Simulation summary

According to HSEsol, Sn substituting for Hf in HfTe3 (P21/m) (12.5% Sn) (remark: doubtful) has a density of states within about 0.4 eV of the Fermi level of 0.316 states/eV per atom.